DFT results

Within hybrid DFT (HSE06), rhombohedral LiNaO6SnTe [R3, No. 146] is found to have a ρ of 4.892 g/cm3, an average nearest-neighbour interatomic distance of 1.983 Å, an a of 5.285 Å, a cell length c of 15.67 Å and a mean bond length between the Sn site and its 6 nearest neighbours of 2.069 Å.